Calculated properties

HSE03 run on Co6CAs2 in P-31m, at 10 GPa finished: calculated band gap = 0.00 eV